Calculated properties

With LDA on rescaled PBEsol geometries, we obtain for the step edge parallel to [0001] between (10-10) terraces of Co (cobalt) (P6_3/mmc) (monolayer-high step on the unreconstructed (3-1-20) vicinal surface, 6.1 Å wide terraces with closely spaced top two planes, PBEsol minimum-energy edge termination with 7-fold coordinated Co as its least coordinated atom) (remark: the same calculation in r2SCAN+rVV10 missed its lab check) an energy to form one repeat length of step edge of 708 meV and a step formation energy β per unit length of 180.7 meV/Å.